DFT results

r2SCAN meta-GGA predicts that the As_Si substitutional defect at the (113) twin boundary in C54-type TiSi₂ (substituting on the most open Si site, one solute atom per 0.72 nm², with a the shortest axis and c the longest) (remark: not checked against measurements) has a ΔE_seg from a substitutional site in bulk TiSi₂ (negative = attractive) of -0.20 eV. r2SCAN meta-GGA predicts that Si substituting for Ti at the coherent interface of C54 TiSi2(001) with O-terminated α-quartz SiO2(0001) (substituting for Ti on the interface plane, one antisite atom per 0.59 nm², matched at 1:1 surface cells, rotated by 0.1°, SiO2 strained by -2.9% and -3.4%, with a the shortest axis and c the longest) (remark: not checked against measurements; an idealized interface, with no sites tried inside the SiO2; the antisite atom relaxes over 1 Å off that site) has a ΔE_seg from a substitutional site in bulk TiSi₂ (negative = attractive) of -1.47 eV. r2SCAN meta-GGA gives Si substituting for Ti at the metastable form of the coincidence interface of C54 TiSi2(001) with N-terminated TiN(111) (one antisite atom per 1.38 nm², matched at 7:19 surface cells, rotated by 4.2°, TiN strained by -3.1% and -3.6%, with a the shortest axis and c the longest) (remark: not checked against measurements; an idealized interface, with no sites tried inside the TiN; the clean interface may be only metastable) a solute segregation energy to the energetically preferred site from a substitutional site in bulk TiSi₂ (negative if bound) of -2.52 eV. r2SCAN meta-GGA gives Ti substituting for Si at the coincidence interface of C54 TiSi2(001) with Si-terminated 3C-SiC(111) (one antisite atom per 0.59 nm², matched at 3:7 surface cells, rotated by 10.7°, SiC strained by 1.6% and 1%, with a the shortest axis and c the longest) (remark: not checked against measurements; an idealized interface, with no sites tried inside the SiC) a solute segregation energy to the energetically preferred site from a substitutional site in bulk TiSi₂ (negative if bound) of -2.12 eV.